Simulation summary

Na4NiTeO6 (P-1)
functional: r2SCAN+U
mean Bader atomic volume of sodium: 7.9 Å^3
mean Bader atomic volume of nickel: 9.4 Å^3
mean Bader atomic volume of tellurium: 8.8 Å^3
mean Bader atomic volume of oxygen: 14.5 Å^3

K3NaOs2O9 (P6_3/mmc)
functional: r2SCAN
mean Bader atomic volume of potassium: 19.0 Å^3
mean Bader atomic volume of sodium: 7.5 Å^3
mean Bader atomic volume of osmium: 9.6 Å^3
mean Bader atomic volume of oxygen: 15.2 Å^3

Y16Ru5In14 (P2/m)
functional: r2SCAN
mean Bader atomic volume of yttrium: 17.4 Å^3
mean Bader atomic volume of ruthenium: 27.1 Å^3
mean Bader atomic volume of indium: 32.1 Å^3

LaRhS (P-6m2)
functional: r2SCAN
mean Bader atomic volume of lanthanum: 20.1 Å^3
mean Bader atomic volume of rhodium: 19.9 Å^3
mean Bader atomic volume of sulfur: 19.6 Å^3

HfPd2Zn (Pmmn)
functional: r2SCAN
mean Bader atomic volume of hafnium: 12.9 Å^3
mean Bader atomic volume of palladium: 18.5 Å^3
mean Bader atomic volume of zinc: 13.2 Å^3

ordered In1.5Ga3.5Sn (P2/m)
functional: r2SCAN
mean Bader atomic volume of indium: 24.4 Å^3
mean Bader atomic volume of gallium: 20.5 Å^3
mean Bader atomic volume of tin: 28.5 Å^3

Ag2HgAuI6 (P1)
functional: r2SCAN+rVV10
mean Bader atomic volume of silver: 23.1 Å^3
mean Bader atomic volume of mercury: 26.1 Å^3
mean Bader atomic volume of gold: 23.6 Å^3
mean Bader atomic volume of iodine: 42.1 Å^3

Hf2CrPd9 (P4/mmm)
functional: r2SCAN
mean Bader atomic volume of hafnium: 12.3 Å^3
mean Bader atomic volume of chromium: 11.3 Å^3
mean Bader atomic volume of palladium: 16.7 Å^3

Ra2PoO4 (I4/mmm)
functional: r2SCAN
mean Bader atomic volume of radium: 28.9 Å^3
mean Bader atomic volume of polonium: 15.0 Å^3
mean Bader atomic volume of oxygen: 16.2 Å^3

Ti3NiPt2 (Cmmm)
functional: r2SCAN
mean Bader atomic volume of titanium: 10.0 Å^3
mean Bader atomic volume of nickel: 14.7 Å^3
mean Bader atomic volume of platinum: 21.7 Å^3

Gd5Y11O24 (P1)
functional: r2SCAN
mean Bader atomic volume of gadolinium: 15.2 Å^3
mean Bader atomic volume of yttrium: 13.0 Å^3
mean Bader atomic volume of oxygen: 16.2 Å^3

VW4O12 (Fmmm)
functional: r2SCAN+U
mean Bader atomic volume of vanadium: 8.6 Å^3
mean Bader atomic volume of tungsten: 9.6 Å^3
mean Bader atomic volume of oxygen: 13.2 Å^3

La2CoZnN (P4/mmm)
functional: r2SCAN
mean Bader atomic volume of lanthanum: 22.9 Å^3
mean Bader atomic volume of cobalt: 17.5 Å^3
mean Bader atomic volume of zinc: 26.2 Å^3
mean Bader atomic volume of nitrogen: 12.5 Å^3

ScHfRu2 (Fm-3m)
functional: r2SCAN
mean Bader atomic volume of scandium: 9.7 Å^3
mean Bader atomic volume of hafnium: 13.3 Å^3
mean Bader atomic volume of ruthenium: 21.5 Å^3

LaPt4Sn2 (I4/mcm)
functional: r2SCAN
mean Bader atomic volume of lanthanum: 21.9 Å^3
mean Bader atomic volume of platinum: 20.9 Å^3
mean Bader atomic volume of tin: 18.2 Å^3

La2Rh3PdGe4 (P-4m2)
functional: r2SCAN
mean Bader atomic volume of lanthanum: 20.9 Å^3
mean Bader atomic volume of rhodium: 20.2 Å^3
mean Bader atomic volume of palladium: 19.3 Å^3
mean Bader atomic volume of germanium: 16.7 Å^3

CaUO2(SeO3)2 (P-1)
functional: r2SCAN
mean Bader atomic volume of calcium: 11.9 Å^3
mean Bader atomic volume of uranium: 14.7 Å^3
mean Bader atomic volume of selenium: 16.0 Å^3
mean Bader atomic volume of oxygen: 15.7 Å^3

YCr2Si2 (I4/mmm)
functional: r2SCAN
mean Bader atomic volume of yttrium: 15.2 Å^3
mean Bader atomic volume of chromium: 13.6 Å^3
mean Bader atomic volume of silicon: 21.2 Å^3

AgGa(SO4)2 (C2/m)
functional: r2SCAN
mean Bader atomic volume of silver: 19.5 Å^3
mean Bader atomic volume of gallium: 6.7 Å^3
mean Bader atomic volume of sulfur: 3.5 Å^3
mean Bader atomic volume of oxygen: 14.1 Å^3

Sc6RuAl3 (P2_1/m)
functional: r2SCAN
mean Bader atomic volume of scandium: 13.0 Å^3
mean Bader atomic volume of ruthenium: 32.2 Å^3
mean Bader atomic volume of aluminum: 29.2 Å^3

Hf3Ru4Zn (P4/mmm)
functional: r2SCAN
mean Bader atomic volume of hafnium: 12.6 Å^3
mean Bader atomic volume of ruthenium: 19.5 Å^3
mean Bader atomic volume of zinc: 11.8 Å^3

Ca2Ag4ZnGa3 (P-4m2)
functional: r2SCAN
mean Bader atomic volume of calcium: 14.9 Å^3
mean Bader atomic volume of silver: 23.9 Å^3
mean Bader atomic volume of zinc: 17.7 Å^3
mean Bader atomic volume of gallium: 20.4 Å^3

Hf3V8In (R3m)
functional: r2SCAN
mean Bader atomic volume of hafnium: 16.4 Å^3
mean Bader atomic volume of vanadium: 15.8 Å^3
mean Bader atomic volume of indium: 23.4 Å^3

Cs2Cu3ZrF12 (R-3m)
functional: r2SCAN+U
mean Bader atomic volume of cesium: 37.9 Å^3
mean Bader atomic volume of copper: 9.0 Å^3
mean Bader atomic volume of zirconium: 9.8 Å^3
mean Bader atomic volume of fluorine: 15.3 Å^3

RbHfF5 (Cmce)
functional: r2SCAN
mean Bader atomic volume of rubidium: 26.7 Å^3
mean Bader atomic volume of hafnium: 9.1 Å^3
mean Bader atomic volume of fluorine: 13.7 Å^3

La2TaPt3Si4 (P-4m2)
functional: r2SCAN
mean Bader atomic volume of lanthanum: 20.3 Å^3
mean Bader atomic volume of tantalum: 16.7 Å^3
mean Bader atomic volume of platinum: 24.2 Å^3
mean Bader atomic volume of silicon: 14.4 Å^3

SrLaIrO6 (P-31c)
functional: r2SCAN
mean Bader atomic volume of strontium: 17.8 Å^3
mean Bader atomic volume of lanthanum: 19.6 Å^3
mean Bader atomic volume of iridium: 10.2 Å^3
mean Bader atomic volume of oxygen: 15.4 Å^3

NbMo3Fe8 (P3m1)
functional: r2SCAN
mean Bader atomic volume of niobium: 14.2 Å^3
mean Bader atomic volume of molybdenum: 16.1 Å^3
mean Bader atomic volume of iron: 12.0 Å^3

CsPdSe (C2/m)
functional: r2SCAN+rVV10
mean Bader atomic volume of cesium: 37.9 Å^3
mean Bader atomic volume of palladium: 22.4 Å^3
mean Bader atomic volume of selenium: 33.3 Å^3

Na4Pu3HfS8 (R-3m)
functional: r2SCAN
mean Bader atomic volume of sodium: 9.5 Å^3
mean Bader atomic volume of plutonium: 20.8 Å^3
mean Bader atomic volume of hafnium: 12.9 Å^3
mean Bader atomic volume of sulfur: 31.7 Å^3

TaCrGe (Pnma)
functional: r2SCAN
mean Bader atomic volume of tantalum: 15.8 Å^3
mean Bader atomic volume of chromium: 11.8 Å^3
mean Bader atomic volume of germanium: 18.1 Å^3

MgV4S8 (F-43m)
functional: r2SCAN
mean Bader atomic volume of magnesium: 6.0 Å^3
mean Bader atomic volume of vanadium: 9.2 Å^3
mean Bader atomic volume of sulfur: 24.7 Å^3